As replacing B at the coherent twin interface with (111) twin plane in BP (F-43m) (rotation twin, q = 0, ΔE = E(defect at twin) − E(defect in bulk)) was studied in PBEsol on rescaled r²SCAN geometries (VASP) (remark: not checked against measurements), where its site energy at 1.0 Å from the fault center toward the anion face (hexagonal stacking) equals 0.170 eV and its E$_{site}$ at d = 1.6 Å from the fault center (cation-face side, cubic layer) equals -0.026 eV. Sc replacing Au at the coherent twin interface with (111) twin plane in Au (Fm-3m) (vs. its position in the bulk host) was studied in RPBE on rescaled r²SCAN geometries (VASP) (remark: not checked against measurements), where its site energy at 0.0 Å from the fault center (hexagonal stacking) equals 0.020 eV and its E$_{seg}$ (cubic stacking, 2.4 Å from the fault midplane) equals -0.008 eV. Na substituting for Cd at the I2 intrinsic stacking fault on (0001) in cadmium selenide CdSe (P6$_3$mc) (-1 charge state, referenced to the corresponding bulk site on the energetically favored side of the polar fault) was studied in HSE06 on r²SCAN geometries (VASP) (remark: not checked against measurements; uncertain by about 0.01 eV from the potential step across the fault), where its E$_{site}$ at d = 0.4 Å from the fault center (cation-face side, cubic layer) equals 0.033 eV, its site energy at 3.1 Å from the fault center toward the anion face (cubic stacking) equals 0.059 eV and its E$_{seg}$ (hexagonal stacking, 4.0 Å from the fault midplane toward the cation face) equals 0.008 eV. Within DFT-PBEsol, the Mn impurity on the (110) surface of W (Im-3m) (referenced to substitutional Mn on a mid-terrace W site in the topmost layer, unreconstructed stepped (5 4 -1) with 11.6 Å terraces and step edges parallel to [1-11], one Mn every 8.2 Å along the step direction) (remark: not checked against measurements) is found to have an E$_{site}$ (solute replacing W at the step edge) of -0.30 eV, a substitutional site energy at a surface-layer W position at the step bottom of 0.42 eV, a site energy of the solute adsorbed at the step, with a bulk reservoir for the extra tungsten atom of -0.16 eV and a terrace adatom site energy E$_{site}$ (bulk reference for the extra host W atom) of 0.54 eV.